First-principles data

Compound	Symmetry	Functional	Result
TiPt5Te2	I4/mmm, No. 139	r2SCAN+rVV10	ρ_calc 14.01 g/cm3; cohesive energy 5.72 eV atom⁻¹; DOS(EF) 0.466 per eV per atom
RuNF2	P21/c, No. 14	r2SCAN+rVV10	ρ_calc 5.45 g/cm3; energy above the convex hull of competing phases -63 meV/atom; cohesive energy 4.64 eV atom⁻¹
Mn2Au2Te	C2/m, No. 12	r2SCAN+rVV10	ρ_calc 9.49 g/cm3; energy above the convex hull of competing phases 169 meV/atom; cohesive energy 3.65 eV atom⁻¹; DOS(EF) 0.19 per eV per atom
YCu5S4	P-31m, No. 162	r2SCAN+rVV10	ρ_calc 5.35 g/cm3; energy above the convex hull of competing phases 31 meV/atom; cohesive energy 4.48 eV atom⁻¹